Calculated properties

Compound; Theory; Remark; Activation barrier from the separately adsorbed reactants [eV]
surface step ZrI2* + H* → ZrI* + HI* on the Al-terminated (110) surface of D0_23 ZrAl3; optB88-vdW//rev-vdW-DF2; "the same calculation in rev-vdW-DF2 missed its lab check; the path's real top is probably higher; only an estimate, as no saddle converged; the top lies below the separated reactants or products"; 1.94
Al(CH3CH(CH2)CH3)2* + CuI* → Al(CH3CH(CH2)CH3)2I* + Cu* on Al/Cu-terminated η2-CuAl(001), axes b < c < a; RPBE//rev-vdW-DF2; -; 0.69